Calculated properties

| Compound | Space group | System | Method | Result | experiment |
|---|---|---|---|---|---|
| SnGe4Si | #44 | Ge_Si^{0} center, 30-atom cell | r2SCAN meta-GGA | calculated HOMO-LUMO gap 0.175 eV | - |
| HfNi4P2 | P42/mnm | - | DFT (PBEsol) | formation energy -0.87 eV atom⁻¹ | - |
| ordered In0.4Al0.6P0.8As0.2 | #160 | - | DFT (PBEsol) | effective mass of electrons 0.35 m₀ | - |
| In2PAs | R-3m | - | PET-OMat-S (machine-learned potential) | elastic stiffness c44 37.73 GPa; ν_VRH 0.298; polycrystalline longitudinal sound velocity 3.950 km/s; aggregate shear-wave velocity V_S 2.119 km/s; Debye temperature from elastic constants 249.6 K | - |
| FePdSnPb3 | #5 | - | SevenNet-0 (machine-learned potential) | Voigt–Reuss–Hill shear modulus 15.63 GPa; polycrystalline Young's modulus (Hill) 43.01 GPa; highest phonon frequency at q = 0 for the cell used in the calculation 152.8 cm⁻¹; alloy formation enthalpy from the I422 parent compounds FePdPb4 and FePdSn4 9.385 meV/atom | - |
| beta-Si3N4 | - | (0001) surface plane, 7.3 Å film | PW91 | calculated band gap E_g 1.88 eV | bulk Si3N4 (amorphous): band gap 5.0 eV (approximate value) |
| ordered Si1.5Ge0.5C | #4 | - | r2SCAN+SOC | density of states within about 0.4 eV of the Fermi energy 0.096 states/eV per atom | - |
| anatase HfO2 | #141 | Vac_Hf^{0} center, 30-atom cell | DFT (PBE) | mean outward displacement of first-shell atoms from the defect site 0.210 Å; maximum host-atom displacement 0.271 Å | - |